Compound	Symmetry	Method	Remark	Bulk modulus B [GPa]
K2CuSb	Cmcm	SOGGA	-	20
BaCdBiF	P4/nmm	SevenNet-l3i5+D3(BJ) (machine-learned potential)	doubtful: the cell is unstable against strain in DFT	52
Ti2Nb2CN3	P4/mmm	DFT (PBEsol)	-	311
MoMnIrSi	F-43m	DFT (PBEsol)	-	268
B3N2As	R32	GFN1-xTB (tight binding)	doubtful: it relaxed to a cell whose proportions differ from the given one's by over 8%	75
MoCr8	I4/mmm	DFT (PBEsol)	-	279
BaMo3Te3	P6_3/m	DFT (PBEsol)	-	57
ScZrCoGe2	C2/m	PET-OMat-S (machine-learned potential)	-	124
NaLa2TlS4	P2/m	PET-OMat-S (machine-learned potential)	-	39
SrRh2Ga2	I4/mmm	PET-OMat-S (machine-learned potential)	-	68
Ba2ThAg2Se5	C2/m	PET-OMat-S (machine-learned potential)	-	37
ordered In0.2Al0.4Ga0.4P0.6As0.4	Cm	PET-MAD-S 1.6 (machine-learned potential)	-	70